DFT results

an intermediate of the gas-phase ligand exchange WHBr4 + BH3 → WH2Br3 + BH2Br, doublet, with both the old and the new bonds by ωB97X-D3(BJ) => integrated spin density on the atoms of reactant 1 0.99
amorphous Si₂N₂O slab with 1.7 NH₂/nm², 3.4 OH/nm² and 3.4 NH/nm² on its surface, surface Si atom (bonded to O and 3 N, and to O of the adsorbate; 1.9 Å below the adsorbate-free surface's top heavy atom) beside intact adsorbed hexafluoroacetylacetone (enol), coverage 0.85 per nm² by r2SCAN ΔSCF on r2SCAN+rVV10 geometries (remark: its lab check passed, but had no case like this; one small patch, and a learned potential made the glass; the surface is metastable, as it has a lower form; at best metastable, as a reacted form is lower) => Si 2p3/2 core ionization energy (relative to the vacuum level of the surface with no adsorbate, calibrated using one experimental peak) 107.81 eV, Si 2p3/2 core-level shift with respect to the substrate line 1.15 eV, Si 2p3/2 XPS shift due to initial-state effects, measured from the substrate's own peak 1.31 eV, ΔBE_final(Si 2p3/2) vs. substrate peak -0.16 eV
NbAl3 in I4/mmm, D022 structure, in uniaxial strain normal to (100), lateral lattice held by DFT (r2SCAN) (remark: not checked against measurements; approximate; only a few wavevectors were tested) => Cauchy stress at the first lattice instability (soft-phonon type) 29.9 GPa, tensile engineering strain at first instability 17.9 %
adsorbate-free Co(0001), reaction OMe* + H* → MeOH (ligand's removal by adsorbed hydrogen; following MeOH → OMe* + H*), 0.84 nm² cell by r2SCAN+rVV10 (remark: not checked against measurements) => activation energy from the start of the reaction path 1.63 eV, barrier for the back reaction of the adsorbed products 0.62 eV, overall kinetic barrier for reaction and desorption (largest cumulative climb between any state and a later one) 1.70 eV
amorphous oxide of In and Ga in the atomic ratio 1:2, O atom (neighbours Ga at 1.87 Å (which has 4 O), Ga at 1.89 Å (3 O), Ga at 1.92 Å (5 O); 3.05 Å from the defect) at an O vacancy with one H 2.5 Å away (charge 0; as H on metal; the missing O was bonded to 1 In and 3 Ga; the metals nearest to the vacant site are Ga at 1.8 Å, Ga at 2.0 Å, Ga at 2.3 Å, In at 2.6 Å and Ga at 3.2 Å) by HSE06 on r2SCAN geometries (remark: not checked against measurements; a learned potential made the glass; this form is never the stable one in HSE06) => ¹⁷O a_iso -42.1 MHz, ¹⁷O hyperfine principal value (smallest in magnitude) -33.6 MHz, ¹⁷O hyperfine coupling A_yy (intermediate-magnitude principal value) -34.0 MHz, ¹⁷O hyperfine principal value (largest in magnitude) -58.7 MHz
(0001) surface of β-Si₃N₄ bearing 6.0 NH₂ and 6.0 NH per square nanometer, gain peak (mostly the bend of NH bonded to two Si; the lower in wavenumber of 2 such) in the infrared difference spectrum (after less before, reacting groups only, field normal to the surface, 20 cm-1 line width) of the step N-H* + SiHCl3 → N-SiHCl2* + HCl, 1.5 nm² cell by r2SCAN+rVV10 (remark: not checked against measurements; the product may have lower forms) => IR intensity gain per cell, expressed as a single line of equal peak height 57 km/mol
hydroxylated wurtzite ZnO(0001) with a bridging OH density of 5.6 × 10¹⁴ cm⁻², surface O atom (bonded to H and 2 Zn; accepting an H bond from O; 0.2 Å above the adsorbate-free surface's top heavy atom) beside the adsorbed product of the step O-H* + In(NMe2)3 → O-In(NMe2)2* + HNMe2, coverage 0.92 per nm² by r2SCAN ΔSCF on r2SCAN+rVV10 geometries (remark: its lab check passed, but had no case like this; the slab has an unscreened polarization field; the product may have lower forms; less sure, as electrons probably drifted into a level that the hole pulls down) => ΔBE_final(O 1s) vs. substrate peak 1.06 eV
initially bare Rh(111), after adsorbing 4.0 F per nm², removal of one surface atom as RhF3(g), 0.75 nm² cell by rev-vdW-DF2//r2SCAN+rVV10 (remark: not checked against measurements; an upper bound; its electronic state is in doubt; r2SCAN+rVV10's magnetism here may be an artefact) => energy cost of removal at the easiest site found, with any ligands abstracted from the surface 5.73 eV
monoclinic HfO2 in P21/c, interstitial Ag, charge +2, spin 1/2, about Ci symmetry, nucleus: O with 3 Hf at 2.02 to 2.13 Å, 4.68 Å from the atom with the most spin, mean of 2 alike by r2SCAN on HSE06 geometries (remark: in a test radical the isotropic part was over 25% off the all-electron value) => a_iso(¹⁷O) -2.19 MHz, A_dip(¹⁷O) (A∥ = A_iso + 2A_dip) -1.40 MHz
decomposition CHCHCHCHC* → CHCHC* + C₂H₂* on Si/Ti-terminated C54-structured TiSi₂(131) (axes a < b < c) by rev-vdW-DF2 (remark: the barrier may be too low, as DFT didn't follow the whole path) => C–C separation in the transition state of the bond undergoing scission 2.30 angstrom, abs(ν_imag) at the TS, rigid slab 246 cm^-1, net Bader charge of the adsorbate at the transition state -3.91 e, zero-point vibrational energy correction to the forward reaction barrier -0.11 eV
rearranged form of fluorinated β-Ga2O3(010), with terminal F and bridging F, recoil ejection of F from the surface, kick along the outward normal to the F atom, which has 2 F-Ga bonds to the surface and lies 0.31 Å below the highest atom, 1.37 nm² cell at 0 K by PBEsol on r2SCAN geometries (remark: not checked against measurements) => rigid dissociation energy for loss of neutral F (no atoms relaxed) 6.41 eV
polar orthorhombic (Pca21) HfO₂ with Y on 6.25% of the cation sites and Mo on 3.12% of the cation sites, stress-free, one quasi-random Hf29Y2MoO64 cell by hybrid DFT (HSE06) (remark: not checked against measurements) => calculated bandgap energy (counting any defect levels) 3.36 eV
ZrC in Fm3̄m, Mn diffusion via vacancies, on C's site, paired with a vacancy of C by DFT (r2SCAN) => Mn magnetic moment in the lowest-energy configuration 2.99 Bohr magnetons, relaxation volume in the lowest-energy state 13.3 Å3, shortest Mn-Zr distance in the lowest-energy state 2.27 angstrom, shortest Mn-C distance in the lowest-energy state 2.39 angstrom
rock-salt CaO with 2 Be for Ca in 16 formula units, one quasi-random cell, stress-free, space group P-1, pseudocubic axes a ≤ b ≤ c by PBEsol on r2SCAN+rVV10 geometries (remark: not checked against measurements) => site-averaged aa component of the Be Born effective charge tensor 1.77 e, avg. Be Born effective charge (BEC, bb component) 1.69 e, average c-axis Born charge of beryllium 1.61 e, site-averaged aa component of the Ca Born effective charge tensor 2.32 e, avg. Ca Born effective charge (BEC, bb component) 2.33 e, average c-axis Born charge of calcium 2.34 e
the third transition state in the aqueous cleavage of the Si-O bond of Si(OH)3-OH by HF, 4 further explicit waters, etchant at 1 mol/L, associative path; at this point: Si-O breaks by B3LYP-D4/C-PCM => Si-O bond distance (bond to the leaving group) 2.342 angstrom, imaginary frequency magnitude 89 cm^-1
amorphous oxide of In and Zn in the atomic ratio 2:1, Zn atom (bonded to 4 O; 3.10 Å from the defect) at an O vacancy holding one H (charge -1; as H on metal; the missing O was bonded to 3 In; nearest metals In at 1.9 Å, In at 2.0 Å, In at 2.7 Å, Zn at 3.0 Å and Zn at 3.1 Å) by DFT (r2SCAN) (remark: such values missed their lab check; a learned potential made the glass; it may ionize in a larger cell; metals trap two of the electrons, and in HSE06 such forms are almost never as stable as charge +1) => C_Q (e²qQ/h) of ⁶⁷Zn 28.7 MHz, asymmetry parameter of the nuclear quadrupole interaction 0.29